Computed values

- BaTiV2O8 in C2/m, No. 12, As atom occupying an O lattice site (As(O)) (site 1 of 3), on 1 of 32 sublattice sites: r2SCAN (remark: doubtful: a label or description may not fit the structure that was computed) average distance from the impurity site to the 2 nearest atoms 2.196 Å
- rhombohedral BaBiO3 in R-3, As substituting for O, 1 in 18: r2SCAN (remark: doubtful: the cells may differ in a second way, such as a distortion that only some of them made, so their differences needn't come from the stated change) average distance from the impurity site to the 2 nearest atoms 1.750 Å, relative change in mean atomic volume 13.28 %
- Sr2AlNbO6 in Fm-3m, No. 225, S atom occupying an O lattice site (SO), on 1 of 24 sublattice sites: r2SCAN average distance from the impurity site to the 2 nearest atoms 2.243 Å, relative change in mean atomic volume 3.855 %
- SnF3 in C2/c, No. 15, O atom occupying a F lattice site (OF) (site 1 of 3), on 1 of 36 sublattice sites: PBEsol average distance from the impurity site to the 2 nearest atoms 1.979 Å, relative change in mean atomic volume -1.468 %